Computed values

Mo3Si (trimolybdenum silicide) (Pm-3n), randomly distributed Si_Mo substitutional defects, 16% of Mo sites, equivalent to 12.0 per 100 total lattice sites by PBEsol => ρ 8.29 g cm⁻³, ΔV/V_0 vs. the defect-free crystal with equal site count (uncertainty ≥ 0.5 percentage points) -0.4 %
Al-doped t-Hf0.5Zr0.5O2 (P42/nmc) with 6.25% cation substitution, 1.56% charge-compensating and 1.56% uncompensated O vacancies per O site, stress-free, Hf15Zr15Al2O62 SQS supercell, one configuration by r2SCAN+rVV10 => mass density 8.031 g cm⁻³
monoclinic (P21/c) HfO2 with V on 6.25% of the cation sites and N on 3.12% of the anion sites, stress-free, one quasi-random Hf30V2O62N2 cell by r2SCAN+rVV10 => mass density 9.870 g cm⁻³, effective phonon frequency of the polar modes 343 cm-1
polar orthorhombic HfO2 (space group Pca2_1) with 6.25% of the cations replaced by Al and 6.25% by Nb, (001) growth plane, 0% biaxial strain, disorder represented by a single quasi-random Hf28Al2Nb2O64 supercell by r2SCAN+rVV10 => mass density 9.931 g cm⁻³, effective phonon frequency of the polar modes 306 cm-1
crystalline Ru(C5H5)(CO)2I, disordered molecular crystal modeled as ordered, space group P21/c, 4 formula units in the primitive cell by rev-vdW-DF2 => density 2.660 g cm⁻³, unit cell dimension along the unique axis 9.890 Å, lowest zone-centre optical phonon wavenumber 9 cm-1
CoSi (P213), randomly placed Co vacancies, 3.1 per 100 lattice sites, or 6% of the Co sites by PBEsol => ρ 6.62 g cm⁻³, ΔV/V_0 vs. the defect-free crystal with equal site count (uncertainty ≥ 0.5 percentage points) -1.0 %
polar orthorhombic (Pca21) Hf0.5Zr0.5O2 with N on 9.38% of the anion sites and compensating vacancies on 4.69% of the O sites, stress-free, Hf16Zr16O55N6 SQS supercell, one configuration by r2SCAN+rVV10 (remark: a more distorted form of the stress-free polar phase is lower) => mass density 8.146 g cm⁻³, effective phonon frequency of the polar modes 301 cm-1
crystalline Zr(NO3)4, hypothetical molecular crystal isostructural with its titanium counterpart, space group P21/c, 4 formula units per primitive cell by rev-vdW-DF2 => density 2.463 g cm⁻³, unit cell dimension along the unique axis 13.598 Å, lowest zone-centre optical phonon wavenumber 21 cm-1
w-Al0.67Sc0.33N:Gd with Gd at 2.08% of cation sites, stress-free, Al31Sc16GdN48 SQS supercell, one configuration by r2SCAN+rVV10 => mass density 3.544 g cm⁻³, effective polar phonon frequency perpendicular to the c axis 605 cm-1, effective polar phonon frequency for E ∥ c 488 cm-1
crystalline SbCl5, molecular crystal, space group C2221 by rev-vdW-DF2 => density 2.674 g cm⁻³, shortest cell axis length 7.390 Å, second largest of the lattice parameters a, b and c 7.876 Å, largest lattice constant 12.761 Å
amorphous-phase VN, spin-unpolarized by RPBE on rescaled r2SCAN cells (remark: not checked against measurements; a learned potential made the glass) => mass density 5.33 g cm⁻³
wurtzite GaN with 12.5% Zn and 12.5% Zr on the cation sublattice, stress-free, Ga36Zn6Zr6N48 SQS supercell, one configuration by r2SCAN+rVV10 => mass density 6.005 g cm⁻³, effective polar phonon frequency perpendicular to the c axis 525 cm-1, effective polar phonon frequency for E ∥ c 431 cm-1
w-Al0.75Sc0.25N:La with La at 8.33% of cation sites, (0001) growth plane, +2% biaxial strain, disorder represented by a single quasi-random Al32Sc12La4N48 supercell by r2SCAN+rVV10 => mass density 3.740 g cm⁻³, effective polar phonon frequency perpendicular to the c axis 533 cm-1, effective polar phonon frequency for E ∥ c 420 cm-1
w-GaN:La with La at 16.7% of cation sites, stress-free, Ga40La8N48 SQS supercell, one configuration by r2SCAN+rVV10 => mass density 6.244 g cm⁻³, effective polar phonon frequency perpendicular to the c axis 458 cm-1, effective polar phonon frequency for E ∥ c 427 cm-1
wurtzite GaN with Zn on 8.33% of the cation sites and Zr on 8.33% of the cation sites, (0001) film at -2% biaxial strain, one quasi-random Ga40Zn4Zr4N48 cell by r2SCAN+rVV10 => mass density 6.220 g cm⁻³, effective polar phonon frequency perpendicular to the c axis 558 cm-1, effective polar phonon frequency for E ∥ c 501 cm-1
Rh2Si (Pnma), chemical (antisite) disorder, long-range atomic order 0.74, ordered limit 1, random limit 0 by PBEsol (remark: the perfect host distorts too) => ρ 9.78 g cm⁻³, ΔV/V_0 vs. the defect-free crystal with equal site count (uncertainty ≥ 0.5 percentage points) 2.0 %
polar orthorhombic (Pca21) ZrO2 with Ga on 3.12% of the cation sites and F on 1.56% of the anion sites, stress-free, one quasi-random Zr31GaO63F cell by r2SCAN+rVV10 => mass density 6.014 g cm⁻³, effective phonon frequency of the polar modes 303 cm-1
solid Y(C12H19N2)(C5H5)2 (C12H19N2 has SMILES CC(C)N=C([N-]C(C)C)C1=CC=CC1), molecular crystal, space group P21/c, 4 formula units per primitive cell by rev-vdW-DF2 => density 1.342 g cm⁻³, unit cell dimension along the unique axis 29.072 Å
ZrO2:Ce (Pca2₁, Ce on 6.25% of cation sites), (111) growth plane, -1% biaxial strain, disorder represented by a single quasi-random Zr30Ce2O64 supercell by r2SCAN+rVV10 => mass density 6.164 g cm⁻³, effective phonon frequency of the polar modes 304 cm-1
polar orthorhombic (Pca21) HfO2 with Y on 12.5% of the cation sites and compensating vacancies on 3.12% of the O sites, (111) growth plane, 0% biaxial strain, disorder represented by a single quasi-random Hf28Y4O62 supercell by r2SCAN+rVV10 => mass density 9.708 g cm⁻³, effective phonon frequency of the polar modes 289 cm-1
IrAl (Pm-3m), chemical (antisite) disorder, long-range atomic order 0.00, ordered limit 1, random limit 0 by PBEsol (remark: the lattice partly rebuilt itself on relaxing; a cell changed shape, which a film might not allow) => ρ 12.6 g cm⁻³, ΔV/V_0 vs. the defect-free crystal with equal site count (uncertainty ≥ 0.5 percentage points) 7.8 %
RuSi (ruthenium monosilicide) (Pm-3m), vacancies created by randomly removing Si atoms, 24% of Si sites, equivalent to 11.8 per 100 total lattice sites by PBEsol => ρ 8.71 g cm⁻³, ΔV/V_0 vs. the defect-free crystal with equal site count (uncertainty ≥ 0.5 percentage points) -5.6 %
wurtzite AlN with 16.7% Mg and 16.7% Zr on the cation sublattice, (0001) growth plane, +2% biaxial strain, disorder represented by a single quasi-random Al32Mg8Zr8N48 supercell by r2SCAN+rVV10 => mass density 3.647 g cm⁻³, effective polar phonon frequency perpendicular to the c axis 580 cm-1, effective polar phonon frequency for E ∥ c 454 cm-1
solid Ga2(C5H10N)2H4 (C5H10N has SMILES C1CC[N-]CC1), P21/c molecular crystal with 2 formula units in the primitive unit cell by rev-vdW-DF2 => density 1.535 g cm⁻³, unit cell dimension along the unique axis 6.026 Å, lowest zone-centre optical phonon wavenumber 31 cm-1
NiSi (nickel monosilicide) (Pnma), C atoms randomly occupying interstitial sites, 12.0 per 100 host sites, initial site from a DFT search by PBEsol (remark: the interstitials may not be on their most stable site; a cell changed shape, which a film might not allow; not fully relaxed) => ρ 5.83 g cm⁻³, ΔV/V_0 vs. the defect-free crystal with equal site count (uncertainty ≥ 0.5 percentage points) 7.8 %
solid Ag(C8H23Si3)(C11H20N2) (C8H23Si3 has SMILES CC[Si-]([Si](C)(C)C)[Si](C)(C)C, C11H20N2 has SMILES CC(C)(C)n1[c-][n+](C(C)(C)C)cc1), P-1 molecular crystal with 2 formula units in the primitive unit cell by rev-vdW-DF2 => density 1.257 g cm⁻³, lowest zone-centre optical phonon wavenumber 14 cm-1
(Lu, Ta)-codoped t-HfO2 (P42/nmc) with dopants on 3.12% and 3.12% of cation sites, respectively, stress-free, Hf30LuTaO64 SQS supercell, one configuration by r2SCAN+rVV10 => mass density 10.571 g cm⁻³
(Y, W)-codoped t-ZrO2 (P42/nmc) with dopants on 12.5% and 6.25% of cation sites, respectively, stress-free, Zr26Y4W2O64 SQS supercell, one configuration by r2SCAN+rVV10 (remark: the tetragonal cell is distorted, and is tetragonal only on average) => mass density 6.241 g cm⁻³, effective phonon frequency of the polar modes 245 cm-1
HfO2 in the polar orthorhombic Pca2_1 phase, (001) layer biaxially strained by -2% by r2SCAN+rVV10 => mass density 10.852 g cm⁻³, effective phonon frequency of the polar modes 331 cm-1
solid Hf(C6H10NO)2(NEt2)2 (C6H10NO has SMILES CN=C(C)C=C(C)[O-]), hypothetical molecular crystal isostructural with its zirconium counterpart, space group C2/c, 2 formula units per primitive cell by rev-vdW-DF2 => density 1.509 g cm⁻³, unit cell dimension along the unique axis 15.269 Å
polar orthorhombic (Pca21) ZrO2 with Mg on 3.12% of the cation sites and compensating vacancies on 1.56% of the O sites, (001) film at -3% biaxial strain, one quasi-random Zr31MgO63 cell by r2SCAN+rVV10 => mass density 6.154 g cm⁻³, effective phonon frequency of the polar modes 323 cm-1
polar orthorhombic (Pca21) ZrO2 with Ca on 3.12% of the cation sites and compensating vacancies on 1.56% of the O sites, (001) growth plane, +2% biaxial strain, disorder represented by a single quasi-random Zr31CaO63 supercell by r2SCAN+rVV10 => mass density 5.742 g cm⁻³, effective phonon frequency of the polar modes 281 cm-1